DFT results

1. beta-silicon carbide, Er replacing Si (ErSi), defects of charge -1 at 1 × 10²⁰ cm⁻³, no scattering by free electrons or holes: r2SCAN + T-matrix and Boltzmann transport (remark: this method missed its lab check on dopants that give free carriers; the defect's scattering is probably a little low) lattice thermal conductivity κL at 200 K 202 W/m·K, lattice thermal conductivity κL at 400 K 143 W/m·K, lattice thermal conductivity κL at 600 K 109 W/m·K
2. zinc-blende GeSi, Sb replacing Si (SbSi), modeled as ordered, q = +1 defects at 1E20/cm³, no phonon scattering by electrons or holes: HSE06 (partly with r2SCAN force constants) + T-matrix and Boltzmann transport (remark: the same calculation in r2SCAN missed its lab check on dopants that give free carriers; the real, disordered material conducts heat much less well) lattice thermal conductivity κL at 200 K 77.6 W/m·K, lattice thermal conductivity κL at 400 K 45.5 W/m·K, lattice thermal conductivity κL at 600 K 33.8 W/m·K
3. cubic diamond (carbon), S substitutional (SC), q = +1, 1 unpaired spin, defect density 1e20 cm⁻³, without phonon-carrier scattering: PBEsol (partly with r2SCAN force constants) + T-matrix and Boltzmann transport (remark: the same calculation in r2SCAN missed its lab check on dopants that give free carriers; leaves out scattering by the defect's spin or reorientation; from a small supercell, whose images affect the defect strongly; the force constants are rough) lattice thermal conductivity κL at 200 K 974 W/m·K, lattice thermal conductivity κL at 400 K 440 W/m·K, lattice thermal conductivity κL at 600 K 376 W/m·K
4. zinc-blende AlAs [F-43m], Ga on Al's site, neutral, 1e20 defects/cm³: HSE06 (partly with r2SCAN force constants) + T-matrix and Boltzmann transport (remark: the same calculation in r2SCAN missed its lab check) lattice thermal conductivity κL at 200 K 86.7 W/m·K, lattice thermal conductivity κL at 400 K 46.0 W/m·K, lattice thermal conductivity κL at 600 K 30.9 W/m·K
5. indium gallium zinc oxide [R3m], As replacing In (AsIn), ordered structure, neutral defects, concentration 1 × 10²⁰ cm⁻³, directionally averaged: HSE06 (partly with r2SCAN force constants) + T-matrix and Boltzmann transport (remark: the same calculation in r2SCAN missed its lab check; the real, disordered material conducts heat much less well) lattice thermal conductivity κL at 200 K 34.6 W/m·K, lattice thermal conductivity κL at 400 K 15.5 W/m·K, lattice thermal conductivity κL at 600 K 10.1 W/m·K
6. zinc-blende gallium arsenide [F4̄3m], gallium vacancies, defects of charge -3 at 1 × 10²⁰ cm⁻³, no scattering by free electrons or holes: HSE06 (partly with r2SCAN force constants) + T-matrix and Boltzmann transport (remark: the same calculation in r2SCAN missed its lab check on dopants that give free carriers; the defect's scattering is probably a little low; the change in the bonds probably reaches beyond the atoms calculated; from a small supercell, whose images affect the defect strongly; a lower structure may have been missed; this charge state may not be the stable one) lattice thermal conductivity κL at 200 K 25.5 W/m·K, lattice thermal conductivity κL at 400 K 15.9 W/m·K, lattice thermal conductivity κL at 600 K 11.8 W/m·K
7. wurtzite aluminum nitride [P6₃mc], Fe interstitial (Feᵢ), neutral defect with 2 unpaired electrons, concentration 1 × 10²⁰ cm⁻³, directionally averaged: HSE06 (partly with r2SCAN force constants) + T-matrix and Boltzmann transport (remark: the same calculation in r2SCAN missed its lab check; leaves out scattering by the defect's spin or reorientation) lattice thermal conductivity κL at 200 K 209 W/m·K, lattice thermal conductivity κL at 400 K 112 W/m·K, lattice thermal conductivity κL at 600 K 79.7 W/m·K
8. cubic BAs [F-43m], Si on B's site, charge +1, no free-carrier scattering, 1e20 defects/cm³: HSE06 (partly with r2SCAN force constants) + T-matrix and Boltzmann transport (remark: the same calculation in r2SCAN missed its lab check on dopants that give free carriers) lattice thermal conductivity κL at 200 K 412 W/m·K, lattice thermal conductivity κL at 400 K 258 W/m·K, lattice thermal conductivity κL at 600 K 193 W/m·K
9. m-hafnium oxide, F replacing O (FO), O site with CN = 3, q = -1, defect conc. 1E20/cm3, excl. free-carrier scattering, direction-averaged: r2SCAN + T-matrix and Boltzmann transport (remark: this method missed its lab check on dopants that give free carriers; the defect's scattering is probably a little low; the change in the bonds probably reaches beyond the atoms calculated; the host's anharmonic force constants fit less well than usual; sensitive to a small gap between the defect's levels) lattice thermal conductivity κL at 200 K 16.8 W/m·K, lattice thermal conductivity κL at 400 K 8.50 W/m·K, lattice thermal conductivity κL at 600 K 5.89 W/m·K
10. α-gallium nitride, P replacing N (PN), defect charge q = 0, n_def = 1 × 10^20 cm^-3, orientation-averaged: r2SCAN + T-matrix and Boltzmann transport (remark: this method missed its lab check) lattice thermal conductivity κL at 200 K 256 W/m·K, lattice thermal conductivity κL at 400 K 123 W/m·K, lattice thermal conductivity κL at 600 K 83.4 W/m·K
11. α-alumina [R3̄c], P replacing O (PO), defect charge -1, conc. 1E20 cm-3, w/o free-carrier scattering, directional avg.: HSE06 (partly with r2SCAN force constants) + T-matrix and Boltzmann transport (remark: the same calculation in r2SCAN missed its lab check on dopants that give free carriers; the defect's scattering is probably a little low) lattice thermal conductivity κL at 200 K 45.4 W/m·K, lattice thermal conductivity κL at 400 K 20.7 W/m·K, lattice thermal conductivity κL at 600 K 14.2 W/m·K
12. c-silicon, Na interstitial (Naᵢ), defects of charge +1 at 1 × 10²⁰ cm⁻³, no scattering by free electrons or holes: r2SCAN + T-matrix and Boltzmann transport (remark: this method missed its lab check on dopants that give free carriers) lattice thermal conductivity κL at 200 K 183 W/m·K, lattice thermal conductivity κL at 400 K 83.5 W/m·K, lattice thermal conductivity κL at 600 K 55.2 W/m·K